{"formula": "FeCo4", "sg": "I4/m, no. 87", "xc": "HISS", "remark": "doubtful: it relaxed to a cell whose proportions differ from the given one's by over 8%", "calculated Eg [eV]": 0.0}
{"formula": "Pd2In3", "sg": "P-3m1, no. 164", "xc": "DFT (PBEsol)", "remark": "doubtful: the k-mesh, or the interpolation on it, may be too coarse; without LO-TO splitting", "top zone-centre optical mode [cm⁻¹]": 179}
{"formula": "AlVW", "sg": "P3m1, no. 156", "xc": "MACE-MPA-0 (machine-learned potential)", "frequency of the lowest Γ-point optical mode (negative values denote imaginary frequencies) [cm⁻¹]": 164.7}
{"formula": "MoO2I2", "sg": "C2/c, no. 15", "case": "at 6 GPa", "xc": "OFR2", "calculated Eg [eV]": 0.0}
{"formula": "GaBr2I", "sg": "P-1, no. 2", "case": "at 4 GPa", "xc": "r²SCAN+rVV10", "calculated lowest direct bandgap [eV]": 2.866}
{"formula": "ordered Na0.5Li0.5InTe2", "sg": "I-4, no. 82", "case": "+1.5% shear strain between [001] and [100]", "xc": "HISS", "calculated lowest direct bandgap [eV]": 2.454}
{"formula": "ordered AgInTe0.5Se1.5", "sg": "C2, no. 5", "xc": "hybrid DFT (HSE06)", "E_form [eV per atom]": -0.5}
{"formula": "NbSn3S2Se6", "sg": "P3m1, no. 156", "case": "on the lattice of NbMo3S2Se6", "xc": "r²SCAN+D3(BJ)", "average nearest-neighbor distance [Å]": 2.601, "average of the 6 shortest interatomic distances from the Sn site [Å]": 2.634}
{"formula": "Hg2Ag3", "sg": "C2/m, no. 12", "xc": "HSE12s", "V/N [Å3/atom]": 19}
{"formula": "cobaltous sulfide", "sg": "P4/nmm, no. 129", "xc": "HSE06+D3(BJ)", "remark": "doubtful: it relaxed to a cell whose proportions differ from the given one's by over 8%", "density of electronic states g(E) within roughly 0.4 eV on either side of the Fermi level [states/eV per atom]": 0.328, "spin polarization near the Fermi level [%]": 45.05, "highest spin magnetic moment among all atomic sites [μ_B]": 0.759}
{"formula": "InAlPSb", "sg": "R3m", "case": "on the lattice of GaAlPSb", "xc": "DFT (r2SCAN)", "average nearest-neighbor distance [Å]": 2.466, "average of the 4 shortest interatomic distances from the In site [Å]": 2.603}
{"formula": "WGaS4", "sg": "C2/m, no. 12", "xc": "hybrid DFT (HSE06)", "E_form [eV per atom]": -0.5}